r²SCAN run on Ca2SrS3 (P-3m1) finished: root-mean-square displacement of Sr along one axis at 298 K = 0.088 angstrom, root-mean-square displacement of Ca along one axis at 298 K = 0.091 angstrom, root-mean-square displacement of S along one axis at 298 K = 0.088 angstrom
r²SCAN run on BaSCNCl (P21/m) finished: ε(0) = 7
r²SCAN run on AmAsO4 (I41/a), temp. 300 K finished: upper cut-off frequency enclosing 50% of the integrated spectral thermal conductivity κ(ω) = 48 cm^-1, upper cut-off frequency enclosing 90% of the integrated spectral thermal conductivity κ(ω) = 185 cm^-1
r²SCAN run on WAl2O6 (P-31m) finished: average volume per atom = 9 Å3/atom
r²SCAN+rVV10 run on Sn3BF9 (P21/c) finished: calculated E_g = 4.7 eV
r²SCAN+rVV10 run on BSF (P21/m), at 300 K finished: median MFP of heat-carrying phonons = 11 nm, median group speed of heat-conducting phonon modes = 3.9 km/s, median phonon lifetime (heat-carrying modes) = 2.6 ps
r²SCAN run on CsPrS2O8 (Pnna), temp. 300 K finished: median group speed of heat-carrying modes in the direction of poorest heat conduction = 1.4 km/s, median phonon lifetime (heat-carrying modes, minimum-κ direction) = 6.5 ps
HSE06 + spin-orbit coupling run on Nb4Sr5O15 (P-3m1), conduction-band electrons finished: Seebeck coefficient S at T = 900 K and doping concentration 1e+18 cm⁻³ = -779 uV/K, Seebeck coefficient S at T = 900 K and doping concentration 1e+19 cm⁻³ = -580 uV/K, Seebeck coefficient S at T = 900 K and doping concentration 1e+20 cm⁻³ = -384 uV/K, Seebeck coefficient S at T = 900 K and doping concentration 1e+21 cm⁻³ = -197 uV/K
r²SCAN run on Gd2NCl3 (Pbcn), at 300 K finished: median group speed of heat-carrying modes in the direction of poorest heat conduction = 1.9 km/s, median phonon lifetime (heat-carrying modes, minimum-κ direction) = 8.4 ps
r²SCAN run on ZrMgN2 (Pnma) finished: upper limit of the phonon spectrum = 769 cm^-1, highest LO phonon frequency at Γ = 769 cm^-1, phonon band centre = 385 cm^-1, Debye temperature θ_D from the average phonon frequency = 739 K, largest phonon band gap = 24 cm^-1, vibrational energy at 0 K = 71.6 meV per atom
r²SCAN + spin-orbit coupling run on BeCd3O4 (Pmn21), conduction-band electrons (remark: The undoped crystal's own electrons and holes change the coefficient by 10 μV/K or more up to 10¹⁸ per cm³ at 900 K, and the second set's often at heavier doping and lower temperature too. Those values hang on the gap, and on giving electrons and holes the same relaxation time. r2SCAN usually makes a gap too narrow. HSE06 gives these bands a gap of 1.84 eV) finished: maximum S²σ/τ at 300 K = 1.7 ×10¹⁰ W/(m K² s), maximum S²σ/τ at 600 K = 4.8 ×10¹⁰ W/(m K² s), maximum S²σ/τ at 900 K = 8.7 ×10¹⁰ W/(m K² s)
r²SCAN run on CaMg2TeO6 (R3), at 300 K finished: cubic anharmonicity of the forces at classical thermal amplitudes as a percentage of the harmonic term = 14, % of heat-carrying phonon scattering from 4ph processes = 4, wave-like tunneling share of κ_L in percent = 5